Computed values

formula; space group; case; functional; result
PbAgNaSe2; No. 13; -; HSE06; cell volume per atom 28.1 Å³/atom
Zn4PdPt5; No. 123; (110) surface, slab thickness = 7.9 Å; r2SCAN; workfunction 4.99 eV